DFT results

model 2 of the a-SiO2/a-InGaZnO4 interface with a nearby O vacancy and added H (6.6 Å into the amorphous InGaZnO4 from interface 1) was studied in HSE06 hybrid DFT (remark: one site in one model; shallow levels aren't counted; the passivant doesn't stay bonded at the defect; includes a wider rearrangement of the stack; its depth differs with its charge), where its q for E_VBM ≤ EF ≤ E_CBM in a-InGaZnO4 equals 3 e.

near-interface oxygen vacancy in a-Al2O3/a-InGaZnO4 (1.4 Å into the amorphous Al2O3 from interface 2) was studied in HISS (remark: one site in one model; shallow levels aren't counted; a nearby site is lower; a lower state of another sort isn't counted; a lower structure may be missing), where its q for E_VBM ≤ EF ≤ E_CBM in a-InGaZnO4 equals 2 e.